First-principles data

formula; space group; case; method; remark; result
the reaction CH3CH2OH* → CH2CH2OH* + H* on Ir(111) precovered with 7.8 Cl per nm²; -; 1.03 nm² cell; optB88-vdW//rev-vdW-DF2; "the same calculation in rev-vdW-DF2 missed its lab check on clean surfaces' barriers; the barrier may be too high, as the path starts above the reactants' lowest state; the search may have missed a lower arrangement of the layer"; "apparent activation barrier, referenced to the gas-phase reactant 0.69 eV; E_TS(covered) − E_TS(clean), both relative to the gas phase 0.77 eV"
amorphous In-Zn oxide (In:Zn = 2:1); -; "14 O atoms (those within 4 Å of the defect) at an O vacancy holding one H (charge +1; as H on metal; the missing O was bonded to 4 In; nearest metals In at 2.1 Å, In at 2.2 Å, In at 2.4 Å, In at 2.8 Å and Zn at 3.7 Å)"; r²SCAN; "not checked against measurements; a learned potential made the glass; the structure isn't a minimum in HSE06; without the cell's charged background, about 0.2 eV higher per unit of positive charge"; mean initial-state chemical shift in O 1s binding energy with respect to the same sites in the defect-free host 0.13 eV
amorphous In-Ga mixed oxide with a molar In-to-Ga ratio of 1:5; -; O atom (bonded to 3 Ga at 1.86 to 1.89 Å), defect-free, quenched sample 5; r²SCAN; "such values missed their lab check; a learned potential made the glass"; "C_Q(¹⁷O) 5.47 MHz; quadrupolar asymmetry parameter η_Q 0.58"
Hf0.5Zr0.5O2 with the monoclinic P21/c structure and dual cation substitution by Mg (3.12%) and Ta (6.25%); -; stress-free, one quasi-random Zr15Hf14Ta2MgO64 cell; r2SCAN+rVV10; not checked against measurements; orientationally averaged ε_∞ 4.76
a-Si3N4 whose surface holds 4.3 F and 4.3 NH per nm²; -; "O atom (in O2; bonded to O, and to N of the surface) of reacted O2 (split into O (on N) and O (on Si)), coverage 0.86 per nm²"; r2SCAN+rVV10; "one small patch, and a learned potential made the glass; the surface is metastable, as it has a lower form; other products may be lower"; "bonded O–O distance 1.59 Å; d(O–N_surf) 1.33 Å; vertical distance above the highest heavy atom of the adsorbate-free surface 0.0 Å"
single Cl_ad on bare, dimerized Si(100) (buckled, p(2×2)); -; -; HSE06+D3(BJ)//r2SCAN+rVV10; "not checked against measurements; D3's coefficients switch near this geometry"; adatom adsorption energy, E_ads = E(slab+atom) − E(slab) − E(atom) -3.988 eV
initially bare Al(111), then modified (added F: 4.8 per nm²); -; recoil ejection of AlF from the surface, kick along the outward normal to the group AlF as a whole with ligands that it shared with its neighbours, which has 8 Al-Al and 1 F-Al bonds to the surface and whose Al lies 4.36 Å below the highest atom, 0.83 nm² cell at 0 K, one trajectory after a recoil of 5.486 eV; r2SCAN molecular dynamics; -; "peak force opposing AlF ejection 3.29 eV/Å; increase in AlF height at maximum force F_max 1.08 Å; outgoing polar angle θ_out of AlF at the point of escape 14 deg; surface-parallel component of the AlF translational energy at escape 0.01 eV; internal kinetic energy of AlF at the moment of escape 0.29 eV; E_kin of the slab at the instant the ejected AlF clears the surface 0.53 eV"
α-tungsten monoboride; I41/amd; averaged over orientations, single crystal with fully diffuse surfaces; RPBE + a Boltzmann size-effect model; "not checked against measurements; its bulk resistivity comes from a calculation that missed its lab check"; "electrical resistivity at T = 295 K for a square cross-section interconnect line with 5 nm width 39.2 μΩ·cm; electrical resistivity at T = 295 K for a square cross-section interconnect line with 10 nm width 28.0 μΩ·cm; electrical resistivity at T = 295 K for a square cross-section interconnect line with 20 nm width 22.4 μΩ·cm; electrical resistivity at T = 295 K for a square cross-section interconnect line with 50 nm width 19.3 μΩ·cm"
amorphous In2O3; -; "In atom (bonded to 6 O; 2.99 Å from the defect) at interstitial H (charge +1; as a hydroxyl; nearest metals In at 2.4 Å, In at 2.6 Å, In at 2.7 Å, In at 2.9 Å and In at 3.0 Å)"; r²SCAN; "such values missed their lab check, which had only other elements; a learned potential made the glass"; "C_Q (e²qQ/h) of ¹¹⁵In 232 MHz; quadrupolar asymmetry parameter η_Q 0.72"
HCl attack on a HfF3-OHf(OH)3 cluster representing HfO2 with Hf–O bond rupture in aqueous medium; -; 3 further explicit waters, etchant at 1 mol/L, its parts already together, a path on which the metal first binds the new group; ωB97M-V/SMD//B3LYP-D4; "this method missed its lab check; includes the metal's uptake of water; the metal may hold too few waters; forms with a further bridge, which can be much lower, were left out"; "free energy of the pre-reaction complex with respect to the isolated reactants at 25 °C -134.5 kJ mol⁻¹; Gibbs free energy change at 25 °C from the separated reactants to transition state 1 (Hf-Cl bond-forming step) -101.8 kJ mol⁻¹; Gibbs energy with respect to the infinitely separated reactants of the intermediate with the bond intact and a new group other than water coordinated to the metal at 25 °C -161.9 kJ mol⁻¹; ΔG‡(TS2) with respect to the separated reactants for Hf–O bond scission at 25 °C -96.1 kJ mol⁻¹; Gibbs free energy change from the separated reactants to the product complex at 25 °C -115.3 kJ mol⁻¹"
tetragonal ditungsten nitride (W2N); I41/amd; free-standing 1.13 nm thick (101) film, 18 atomic layers, both faces W-terminated and cut 0.94 Å above the next N/W layer, 300 K, current along [010]; r²SCAN; "not checked against measurements; magnetic here, unlike the bulk, perhaps spuriously; functionals differ widely on its moments"; "conductance per unit width in the ballistic limit (Fermi energy shifted by -0.2 eV) 5.95 G₀/nm; conductance per unit width in the ballistic limit (Fermi energy shifted by -0.1 eV) 6.34 G₀/nm; conductance per unit width in the ballistic limit (Fermi energy shifted by +0.1 eV) 6.65 G₀/nm; conductance per unit width in the ballistic limit (Fermi energy shifted by +0.2 eV) 7.02 G₀/nm"
the transition state of the gas-phase ligand exchange Ir(Me-amd)(CO)2 + Si2H6 → IrH(CO)2 + CH3NC(CH3)N(CH3)SiH2SiH3; -; "singlet path, step 1 of 2; Me-amd: N,N'-dimethylacetamidinate"; ωB97X-D3(BJ); -; "distance between the Ir and N atoms whose bond is broken in the reaction 2.09 Å; iridium-nitrogen bond order from Mayer analysis for the bond that the reaction breaks 0.91; distance between the Si and H atoms whose bond is broken in the reaction 1.60 Å; silicon-hydrogen bond order from Mayer analysis for the bond that the reaction breaks 0.71; separation of the iridium and hydrogen atoms between which the reaction forms a bond 1.79 Å; Mayer bond index of the Ir-H bond that the reaction creates 0.27"
(101) surface of α-cristobalite SiO2 with 4.9 Q³ silanols per nm²; -; "reaction O-Si(NCO)3* + H2O → O-Si(NCO)2(OH)* + HNCO (co-reactant's ligand exchange; following O-H* + Si(NCO)4 → O-Si(NCO)3* + HNCO; the grafted Si is bonded to one O of the surface), 1.63 nm² cell"; rev-vdW-DF2//r2SCAN+rVV10; not checked against measurements; "reactant adsorption energy (negative if bound) -0.71 eV; final-state energy with the by-product desorbed, referenced to the isolated reactants -0.28 eV; final-state energy with the by-product desorbed, referenced to the isolated reactants (best site found) -0.40 eV; pre-desorption reaction energy E_rxn (vs. separated reactants) -0.73 eV; ΔE_des (gaseous product) 0.44 eV"
the gas-phase oxidative addition CoCl2 + H2O → CoH(OH)Cl2; -; -; transition-state theory with Eckart tunneling on CCSD(T)//ωB97X-D3(BJ); "the same calculation in ωB97M-V missed its lab check on rates; a large T1 diagnostic; needs a change of spin, so may be far slower; may be far slower at low pressure; a path in another spin may be far faster; its basis overbinds saddles with such heavy atoms, so the barrier is probably too low"; "log10 k_∞ (cm³ molec⁻¹ s⁻¹, doublet PES, T = 100 °C) -44.0; log10 k_∞ (cm³ molec⁻¹ s⁻¹, doublet PES, T = 200 °C) -37.3; log10 k_∞ (cm³ molec⁻¹ s⁻¹, doublet PES, T = 300 °C) -32.9; log10 k_∞ (cm³ molec⁻¹ s⁻¹, doublet PES, T = 400 °C) -29.7"
a-Si:H (10% H, H12Si108 cell); -; reaction Si-Si + HCl → Si-Cl + H-Si of one molecule with one Si-Si bond, at one 2.29 Å bond picked for a low transition state, with the attacked Si bonded to 4 Si, and the leaving Si to 4 Si at angles of 62°, 111° and 138° to the bond; transition-state theory on r2SCAN+rVV10; "not checked against measurements; a learned potential made the glass; may be several orders of magnitude too high; the attacked bond doesn't fully break; no tunnelling or back reaction"; log10 of the reaction rate constant k in s⁻¹ at 25 °C, starting from the molecular precursor state beside the bond 12.1
fluorinated monoclinic ZrO2(-111) surface at a F coverage of 18.0 nm⁻²; -; "top Zr atom (originally bonded to 6 F; already out on the surface, 6.4 Å from its lattice site) carrying 2 acnac (the surface has 2 F fewer; acnac = 4-iminopent-2-en-2-olate), in a rebuilt form of the surface, 1.33 nm² cell"; r2SCAN+rVV10; "includes a rearrangement of the surface; the surface has many rebuilt forms, and lower ones may exist; the surface is metastable, as it has a lower form"; "Bader charge of the Zr atom 2.71 e; sum of the Bader charges of the ligands -0.98 e; outward relaxation of the Zr atom -0.10 Å; shortest Zr–surface bond length 2.18 Å; number of bonds anchoring the zirconium atom to the surface that remain 3"